[ωB97M-V//ωB97X-D3(BJ)] gas-phase dissociative electron attachment e⁻ + TeH(NEtMe) → Te(NEtMe)⁻ + H (remark: not checked against measurements): thermodynamic threshold (T = 0 K) = 0.87 eV
[ωB97X-D3(BJ)] gaseous ZrMe3, name: trimethylzirconium: center-to-ligand Zr-C separation = 2.213 Å, θ_C-Zr-C = 115 °
[scalar-relativistic MP2] P + Cd system (two neutral atoms in free space), pair energy minus the sum of the isolated-atom energies, lowest state found (remark: not checked against measurements): energy relative to the separated atoms at R = 0.25 Å = 7756.0 eV, energy relative to the separated atoms at R = 0.3 Å = 5158.7 eV, energy relative to the separated atoms at R = 0.35 Å = 3586.8 eV, energy relative to the separated atoms at R = 0.4 Å = 2516.7 eV, energy relative to the separated atoms at R = 0.45 Å = 1806.5 eV, energy relative to the separated atoms at R = 0.5 Å = 1331.8 eV
[ωB97M-V//r2SCAN+rVV10] clean In0.5Ga0.5As(110) with adsorbed MoO2Cl2, undissociated, 0.69 molecules/nm² (remark: the same calculation in r2SCAN+rVV10 missed its lab check; the alloy is an ordered stand-in): adsorption energy, defined as E(adsorbate/surface) − E(surface) − E(free adsorbate) = -1.49 eV
[r2SCAN molecular dynamics] Al2O3, oxygen recoil atom, corundum-type, 190-atom simulation cell at 0 K, primary knock-on atom bonded to 4 Al, launched towards one of them ~3° off the bond, 3° off the vector to a bonded neighbour, 120° from [0001], aimed 0.1 Å off the centre of the Al atom 1.9 Å ahead: peak displacement of the struck atom (42.8 eV recoil) = 1.12 Å
[BEEF-vdW on rescaled rev-vdW-DF2 geometries] one copper atom replacing silicon 2.1 Å into CsCl-type RuSi from the (110) facet terminated by ruthenium and silicon (remark: the same calculation in rev-vdW-DF2 missed its lab check on pure metals): formation energy of substitutional Cu on the Si site (referenced to the elemental solids) = 1.56 eV, solute segregation energy (zero at the corresponding site 4.2 Å deep, negative where this site is more stable) = 0.22 eV
[HSE06 on r2SCAN geometries] amorphous InGaZnO4 (cooled at 270 K/ps), Ga atom (bonded to 4 O; 3.50 Å from the defect) at interstitial H (charge -1; as a hydroxyl; nearest metals Zn at 2.6 Å, Zn at 2.7 Å, Zn at 2.8 Å, In at 2.9 Å and In at 3.3 Å) (remark: such values missed their lab check; a learned potential made the glass; metals trap two of the electrons, and in HSE06 such forms are almost never as stable as charge +1; includes a lasting rearrangement of the glass): ⁷¹Ga quadrupolar coupling constant C_Q = -25.4 MHz
[r2SCAN-D4//ωB97X-D3(BJ)] gas-phase dissociation As(OEt)2 → As(OEt) + OEt (remark: not checked against measurements; a structure keeps a stray imaginary mode): BDE(0 K) = 2.84 eV
[CCSD(T)//ωB97X-D3(BJ)] gas-phase ligand exchange SiH3N(CH3)2 + AlH(CH3)2 → SiH4 + Al(N(CH3)2)(CH3)2 (remark: not checked against measurements): molar reaction enthalpy Δ_rH at T = 298 K = -55.1 kJ mol⁻¹
[ωB97M-V/SMD//B3LYP-D4] first transition state in the aqueous cleavage of the Si-C bond of Si(OH)3-CH2NH2 (a cluster model of a low-k film, as made or after a plasma) by acid hydrolysis with H3O⁺, 3 further explicit waters, etchant at 1 mol/L, associative path; at this point: Si-O forms: Si–C(leaving group) Wiberg bond index = 0.74, IAO net charge q(Si) of the central atom = 1.80 e, IAO charge q(C) of the leaving atom = -0.57 e, bond order (Wiberg) of the nascent Si–O bond = 0.21
[r2SCAN-D4//ωB97X-D3(BJ)] the gas-phase dissociative electron attachment e⁻ + WO2(NH2) → WO(NH2)⁻ + O (remark: not checked against measurements; a ground state's spin is unsure): thermodynamic threshold (T = 0 K) = 6.73 eV
[HSE06 on r2SCAN geometries] amorphous In-Zn oxide (In:Zn = 1:3), O atom (bonded to 2 In and 2 Zn; to 2 In and 1 Zn without the defect; 2.97 Å from the defect) at interstitial H (charge -1; as a hydroxyl; nearest metals Zn at 2.4 Å, Zn at 2.4 Å, In at 2.5 Å, In at 2.6 Å and Zn at 3.4 Å) (remark: such values missed their lab check; a learned potential made the glass; it may ionize in a larger cell; metals trap two of the electrons, and in HSE06 such forms are almost never as stable as charge +1): nuclear quadrupole coupling constant C_Q of ¹⁷O = 4.39 MHz
[rev-vdW-DF2//r2SCAN+rVV10] CO adsorbed on hydroxylated rutile SnO2(110), with 4.7 terminal OH and 4.7 bridging OH per nm², coverage 0.78 per nm², intact (remark: not checked against measurements; depends on the slab's thickness): adsorption energy, defined as E(adsorbate/surface) − E(surface) − E(free adsorbate) = -0.19 eV
[harmonic transition-state theory on RPBE//rev-vdW-DF2] elementary step SiF2I2* → SiFI2* + F* on Si-terminated MoSi2(10-11) (hexagonal phase) (remark: the reactant is unbound in this method, so this means little): log₁₀ of the forward rate constant k_f (s⁻¹) at 200 °C = 1.3, log₁₀ of the forward rate constant k_f (s⁻¹) at 300 °C = 3.3, log₁₀ of the forward rate constant k_f (s⁻¹) at 400 °C = 4.6
[ωB97M-V//r2SCAN+rVV10] Zr(NEtMe)4 adsorbed on hydroxylated monoclinic ZrO2(-111), with 4.5 bridging OH per nm², undissociated, 0.75 molecules/nm² (remark: not checked against measurements; a bond of the surface opens): adsorption energy, defined as E(adsorbate/surface) − E(surface) − E(free adsorbate) = -2.54 eV
[r2SCAN] amorphous 4:2:3 indium-gallium-zinc oxide, Ga atom (bonded to 4 O; 2.36 Å from the defect) at interstitial H (charge +1; as a hydroxyl; nearest metals Ga at 2.4 Å, In at 2.7 Å, Ga at 2.8 Å, In at 2.8 Å and In at 2.8 Å) (remark: such values missed their lab check; a learned potential made the glass): ⁷¹Ga quadrupolar coupling constant C_Q = -18.1 MHz, η_Q = 0.85
[DD-PBE0 on HSE06 geometries] 3C-CSi in F-43m, C_i defect, 3C polytype, charge +1, spin 1/2, about D2 symmetry, nucleus: Si with 4 C at 1.87 to 1.90 Å, 3.08 Å from the atom with the most spin, mean of 4 alike (remark: the isotropic part lacks core polarization): A_iso(²⁹Si) = -3.93 MHz, anisotropic part b of the silicon-29 hyperfine interaction (where A∥ = a + 2b) = -0.39 MHz
[rev-vdW-DF2 with HSE06 band edges] tetragonal O4SnZn2 in P4_122, Al_Zn defect, Wyckoff site 4a, coordination number 6 with O ligands, mean distance 2.13 Å, each chemical potential equal to the energy per atom of the pure element (remark: not checked against measurements): defect formation energy with E_F halfway between the VBM and CBM = -4.88 eV, lowest-formation-energy charge state at midgap = 1 e
[PBE0-D3(BJ)//ωB97X-D3(BJ)] gas-phase dissociation InMe2(AsH3) → InMe(AsH3) + CH3 (remark: not checked against measurements): BDE(0 K) = 1.18 eV
[rev-vdW-DF2] Al(CH3)2Cl2 on Al/Ir-terminated IrAl(110) (remark: this method missed its lab check; some starts fell apart, so it may be short-lived): formation energy taking Al(s), CH4(g), HCl(g) and H2(g) as the reference states = -2.24 eV
[rev-vdW-DF2] Ta(CH3)(NH3)Cl2 adsorbed on (10-11)-oriented ε-TaN terminated by nitrogen atoms (remark: this method missed its lab check; some starts fell apart, so it may be short-lived): formation energy w.r.t. Ta(s) + CH4(g) + HCl(g) + NH3(g) + H2(g) = -4.68 eV
[CCSD(T)//PBE0-D3(BJ)] gas-phase reaction SiMe2(NMe2)2 + HF → SiMeF(NMe2)2 + CH4: ΔH(298 K) of reaction = -165.9 kJ mol⁻¹
[r2SCAN] Zn-Ti co-doped wurtzite Al0.67Sc0.33N with 2.08% Zn and 2.08% Ti on the cation sites, fully relaxed, single Al30Sc16TiZnN48 SQS, single domain (remark: not checked against measurements): elastic stiffness coefficient c11 (Voigt notation) = 307 GPa, elastic stiffness coefficient c12 (Voigt notation) = 148 GPa, elastic stiffness coefficient c13 (Voigt notation) = 131 GPa, elastic stiffness coefficient c33 (Voigt notation) = 204 GPa, elastic stiffness coefficient c44 (Voigt notation) = 100 GPa
[scalar-relativistic r2SCAN] Ca + Cu system (two neutral atoms in free space), unrestricted formalism, lowest electronic state obtained: net number of unpaired electrons at 1.1 Å = 1, net number of unpaired electrons at 1.2 Å = 1, net number of unpaired electrons at 1.3 Å = 1, net number of unpaired electrons at 1.4 Å = 1, net number of unpaired electrons at 1.5 Å = 1, net number of unpaired electrons at 1.6 Å = 1